Computed values

## cubic AlMgF6 (space group Fm-3m, no. 225)
DFT (r2SCAN) results
electrons per atom (filled shells, Al 3p): 0.4
band centre from the Fermi level (filled shells, Al 3p): -2.96 eV
electrons per atom (filled shells, F 2p): 5.6
band centre from the Fermi level (filled shells, F 2p): -1.76 eV

## KTlGeO4 (space group P21/m)
DFT (r2SCAN) results
electrons per atom (filled shells, K 3p): 6.0
band centre from the valence band top (filled shells, K 3p): -11.42 eV
electrons per atom (filled shells, Tl 6s): 0.8
band centre from the valence band top (filled shells, Tl 6s): -5.04 eV
electrons per atom (filled shells, Tl 6p): 0.7
band centre from the valence band top (filled shells, Tl 6p): -2.66 eV

## monoclinic C16H16CdO10S (space group C2, no. 5)
r²SCAN+rVV10 results
electrons per atom (filled shells, Cd 4d): 10
band centre from the valence band top (filled shells, Cd 4d): -7.07 eV
electrons per atom (filled shells, H 1s): 0.6
band centre from the valence band top (filled shells, H 1s): -6.13 eV
electrons per atom (filled shells, C 2p): 2.7
band centre from the valence band top (filled shells, C 2p): -5.06 eV

## monoclinic Pu2MgK3O9 (space group Cm, no. 8)
r²SCAN+U results
electrons per atom (filled shells, K 3p): 6.0
band centre from the valence band top (filled shells, K 3p): -11.99 eV
electrons per atom (filled shells, Pu 6d): 1.6
band centre from the valence band top (filled shells, Pu 6d): -3.68 eV
electrons per atom (filled shells, Pu 5f): 4.7
band centre from the valence band top (filled shells, Pu 5f): -2.48 eV

## HfMoAl (space group Imma)
DFT (r2SCAN) results
electrons per atom (filled shells, Hf 5d): 2.9
band centre from the Fermi level (filled shells, Hf 5d): -1.85 eV
electrons per atom (filled shells, Mo 4d): 5.4
band centre from the Fermi level (filled shells, Mo 4d): -2.17 eV
electrons per atom (filled shells, Al 3p): 2.3
band centre from the Fermi level (filled shells, Al 3p): -3.07 eV

## monoclinic Sn4Au2Co (space group C2/m, no. 12)
DFT (r2SCAN) results
electrons per atom (filled shells, Co 3d): 8.0
band centre from the Fermi level (filled shells, Co 3d): -1.67 eV
electrons per atom (filled shells, Au 5d): 9.6
band centre from the Fermi level (filled shells, Au 5d): -5.18 eV
electrons per atom (filled shells, Sn 5s): 1.6
band centre from the Fermi level (filled shells, Sn 5s): -7.20 eV

## orthorhombic PtRhBa2 (space group Amm2, no. 38)
DFT (r2SCAN) results
electrons per atom (filled shells, Ba 5p): 6.0
band centre from the Fermi level (filled shells, Ba 5p): -13.89 eV
electrons per atom (filled shells, Rh 4d): 8.7
band centre from the Fermi level (filled shells, Rh 4d): -1.77 eV
electrons per atom (filled shells, Pt 5d): 9.3
band centre from the Fermi level (filled shells, Pt 5d): -3.03 eV

## monoclinic Sn3IrGe (space group C2/m, no. 12)
DFT (r2SCAN) results
electrons per atom (filled shells, Ge 4s): 1.6
band centre from the Fermi level (filled shells, Ge 4s): -8.46 eV
electrons per atom (filled shells, Ge 4p): 2.5
band centre from the Fermi level (filled shells, Ge 4p): -3.81 eV

## cubic Al20Cr2U (space group Fd-3m, no. 227)
DFT (r2SCAN) results
electrons per atom (filled shells, U 6d): 3.2
band centre from the Fermi level (filled shells, U 6d): -3.35 eV
electrons per atom (filled shells, U 5f): 3.2
band centre from the Fermi level (filled shells, U 5f): -0.64 eV
electrons per atom (filled shells, Cr 3d): 5.6
band centre from the Fermi level (filled shells, Cr 3d): -2.20 eV

## PaRu3H (space group Pm-3m)
DFT (r2SCAN) results
electrons per atom (filled shells, Pa 6d): 3.1
band centre from the Fermi level (filled shells, Pa 6d): -2.99 eV
electrons per atom (filled shells, Pa 5f): 1.7
band centre from the Fermi level (filled shells, Pa 5f): -1.65 eV
electrons per atom (filled shells, Ru 4d): 7.2
band centre from the Fermi level (filled shells, Ru 4d): -2.36 eV

## tetragonal CuPt2Cr (space group P4/mmm, no. 123)
DFT (r2SCAN) results
electrons per atom (filled shells, Cr 3d): 4.9
band centre from the Fermi level (filled shells, Cr 3d): -2.05 eV
electrons per atom (filled shells, Pt 5d): 9.0
band centre from the Fermi level (filled shells, Pt 5d): -3.62 eV
electrons per atom (filled shells, Cu 3d): 9.7
band centre from the Fermi level (filled shells, Cu 3d): -2.69 eV

## Ta6MoMn5 (space group Cmmm)
DFT (r2SCAN) results
electrons per atom (filled shells, Ta 5d): 4.0
band centre from the Fermi level (filled shells, Ta 5d): -2.54 eV
electrons per atom (filled shells, Mo 4d): 5.5
band centre from the Fermi level (filled shells, Mo 4d): -2.29 eV
electrons per atom (filled shells, Mn 3d): 6.0
band centre from the Fermi level (filled shells, Mn 3d): -1.65 eV

## tetragonal Zn3Y2Ca (space group P4/mmm, no. 123)
DFT (r2SCAN) results
electrons per atom (filled shells, Y 4d): 2.6
band centre from the Fermi level (filled shells, Y 4d): -1.71 eV
electrons per atom (filled shells, Zn 3d): 10
band centre from the Fermi level (filled shells, Zn 3d): -7.19 eV

## rhombohedral Ni4BiO8 (space group R-3, no. 148)
r²SCAN+U results
electrons per atom (filled shells, Bi 6s): 1.2
band centre from the Fermi level (filled shells, Bi 6s): -9.63 eV
electrons per atom (filled shells, Bi 6p): 1.1
band centre from the Fermi level (filled shells, Bi 6p): -5.17 eV
electrons per atom (filled shells, Ni 3d): 8.1
band centre from the Fermi level (filled shells, Ni 3d): -3.48 eV

## tetragonal In8Mn4Ca (space group I4/mmm, no. 139)
DFT (r2SCAN) results
electrons per atom (filled shells, Mn 3d): 5.6
band centre from the Fermi level (filled shells, Mn 3d): -3.18 eV
electrons per atom (filled shells, In 5s): 1.2
band centre from the Fermi level (filled shells, In 5s): -5.81 eV
electrons per atom (filled shells, In 5p): 2.3
band centre from the Fermi level (filled shells, In 5p): -3.34 eV

## Ti6NiSn2 (space group P-62m)
DFT (r2SCAN) results
electrons per atom (filled shells, Ti 3d): 2.9
band centre from the Fermi level (filled shells, Ti 3d): -1.40 eV
electrons per atom (filled shells, Ni 3d): 8.7
band centre from the Fermi level (filled shells, Ni 3d): -2.92 eV
electrons per atom (filled shells, Sn 5s): 1.4
band centre from the Fermi level (filled shells, Sn 5s): -8.05 eV